| Crystal | Space group | System | Theory | Remark | Result |
|---|---|---|---|---|---|
| InPS2Se2 | P1, no. 1 | - | PET-OMAD-S (machine-learned potential) | - | mean atomic volume 25.6 Å3/atom |
| CaYC4 | Cmmm | +2% uniaxial strain along [001] | r2SCAN | - | frequency of the lowest Γ-point optical mode (negative values denote imaginary frequencies) 99.04 1/cm |
| IrPTe | P213, no. 198 | - | LDA | - | directionally averaged hole effective mass (harmonic mean) 0.341 m₀ |
| Ti3Ir2Pt | P4/mmm, no. 123 | +2.4% biaxial strain in (001), no Poisson relaxation | HSE06 | - | calculated band gap Eg 0.00 eV |
| AuIrO2 | P63/mmc, no. 194 | - | PBEsol | - | Voigt–Reuss–Hill shear modulus 44.34 GPa; VRH Young's modulus 123.8 GPa; C11 261.5 GPa; C12 139.4 GPa; C13 171.6 GPa |
| Ca3Mg3N4 | C2, no. 5 | - | r2SCAN | - | mean atomic volume 15.1 Å3/atom |
| TlZnRhI6 | P312, no. 149 | - | PET-MAD-S 1.6 (machine-learned potential) | - | bulk modulus B 15 GPa |
| Cd2ZnSeTe2 | Cmc21, no. 36 | - | PET-MAD-S 1.6 (machine-learned potential) | - | mean atomic volume 30.6 Å3/atom |
| Cd5HgZn2Se8 | P3m1, no. 156 | - | PBEsol | - | Voigt–Reuss–Hill shear modulus 16.42 GPa; VRH Young's modulus 44.71 GPa; C11 74.48 GPa; C12 43.57 GPa; C13 38.66 GPa |
| MgV2S6 | C2/m | +3% biaxial strain in the (001) plane | r2SCAN | doubtful | εs 20.6 |
| ZrNi2Si2 | I4/mmm, no. 139 | -1.5% equibiaxial strain in (110) | PET-OMat-S (machine-learned potential) | without LO-TO splitting | maximum zone-center phonon frequency (no LO-TO splitting) 513 1/cm |
| ZnSnBi2 | I-42d | - | r2SCAN | - | density of states within about 0.2 eV of the Fermi energy 0.054 states/eV per atom |
| Al4NP3 | P-4m2, no. 115 | - | SevenNet-l3i5+D3(BJ) (machine-learned potential) | - | mean atomic volume 16.8 Å3/atom |
| Ca4PdZn | P4/mmm, no. 123 | - | PET-OMat-S (machine-learned potential) | without LO-TO splitting | maximum zone-center phonon frequency (no LO-TO splitting) 190 1/cm |
| Mo3S3Se2Te | P3m1, no. 156 | - | GFN1-xTB (tight binding) | doubtful: it relaxed to a cell whose proportions differ from the given one's by over 8% | mean atomic volume 18.7 Å3/atom |
| AcHgO6I | P312 | +1% biaxial strain in the (10-10) plane | PET-MAD-S 1.6+D3(BJ) (machine-learned potential) | - | mean atomic volume 15.5 Å3/atom |